DFT results

Compound & Space group & Case & Functional & Remark & Result & measured \\
\hline
tetragonal silver gallium tin oxide (AgGaSnO₄) & I4̄, No. 82 & - & DFT (r2SCAN) & - & formation enthalpy -1.35 eV per atom & - \\
cubic AgAlC₄N₄ & P4̄3m, No. 215 & - & DFT (r2SCAN) & - & V/N 23.6 A^3/atom & - \\
triclinic AsSBr & P1̄, No. 2 & P = 6 GPa & DD-r2SCANH & - & calculated E_gap 1.64 eV & AsSBr (phase not stated) at ambient pressure: band gap 2.5 eV (thermal gap from conductivity, conductivity versus temperature) \\
orthorhombic MgSnN₂ & - & - & DFT-PBEsol & doubtful: two programs disagree under PBEsol & formation enthalpy -0.44 eV per atom & - \\
BaRaZrSnO6 & F-43m & - & MS0 & - & formation enthalpy -2.96 eV per atom & - \\
Y2Ir2Cu & Immm & -4.5% uniaxial strain along [010], other dimensions held & HLE17 & - & average DOS within approximately ±0.2 eV of the Fermi level 0.556 states/eV per atom & - \\
hexagonal HfZr₂ intermetallic & P6/mmm, No. 191 & - & SevenNet-l3i5 (machine-learned potential) & without LO-TO splitting & highest phonon wavenumber at q = 0 (without LO–TO splitting) 159 cm⁻¹ & - \\
rhombohedral sodium iron oxide (NaFeO₃) & R3̄, No. 148 & - & DFT (r2SCAN) & - & formation enthalpy -1.50 eV per atom & - \\
tetragonal CaCuTeF & P4/nmm, No. 129 & +1.5% biaxial (001) strain at constant perpendicular cell length & DFT-PBEsol & - & calculated E_gap 1.59 eV & - \\
monoclinic magnesium ruthenium lead oxide (MgRuPb₂O₆) & C2/m, No. 12 & - & HSE03 & - & total magnetic moment per atom 0.20 μ_B/atom & - \\
TiRu4Al3 & I4/mmm & - & hybrid DFT (HSE06) & - & elastic stiffness coefficient c33 410.9 GPa; elastic stiffness coefficient c44 109.1 GPa; ν (Hill average) 0.279; longitudinal acoustic velocity (polycrystalline average) 6.864 km/s; polycrystalline transverse sound velocity 3.800 km/s; Θ_D (elastic) 530.6 K & - \\
tetragonal cesium potassium palladium bromide (CsKPdBr₄) & I4̄m2, No. 119 & - & DD-PBE0 & - & calculated E_gap 4.61 eV & - \\